Simulation summary

| compound | system | theory | result |
|---|---|---|---|
| an intermediate of the gas-phase ligand exchange Ta((CH3)3CN)(N(CH3)2)3 + Al(CH3)2Cl → Ta((CH3)3CN)(N(CH3)2)2Cl + Al(N(CH3)2)(CH3)2 | singlet, with both the old and the new bonds | ωB97X-D3(BJ) | r_Ta–N (bond cleaved in the reaction) 2.19 angstrom; MBO(Ta–N) for the bond broken during the reaction 0.59; r_Al–Cl (bond cleaved in the reaction) 2.26 angstrom; MBO(Al–Cl) for the bond broken during the reaction 0.70; Ta-Cl internuclear distance for the bond formed in going from reactants to products 2.65 angstrom; Mayer bond order for the tantalum–chlorine bond established in the course of the reaction 0.41 |
| protolytic ligand exchange Ta(N(CH3)2)5 + H2O2 → Ta(N(CH3)2)4(OOH) + HN(CH3)2 in the gas phase | - | ωB97X-D3(BJ) | bond length r(Ta–N) (reactant 1, reacting bond) 2.02 angstrom; BO_Mayer(Ta–N) of the reacting bond in reactant 1 1.10; atomic charge of Ta in the first reactant from Hirshfeld population analysis 0.73 e; d(H–O) of the reacting bond in the second reactant 0.97 angstrom; Mayer bond index for the H-O bond that reacts in the second reactant 0.98 |